formula  system  method  remark  result
P-decorated Σ5 (310)[001] symmetric tilt GB in face-centred cubic Cu  on Cu sites, solute coverage 2.47 atoms/nm²  r²SCAN  -  minimum P-Cu distance 2.24 Å; phosphorus solute charge by Bader partitioning -0.56 e; expansion normal to the boundary relative to the clean boundary -0.01 Å
P substituting for Al at the (211) twin boundary in θ-CuAl2  solute coverage 2.71 atoms/nm²  r²SCAN  may include another fault beside the boundary  minimum P-Cu distance 2.28 Å; minimum P-Al distance 2.41 Å; phosphorus solute charge by Bader partitioning -1.80 e; expansion normal to the boundary relative to the clean boundary 0.04 Å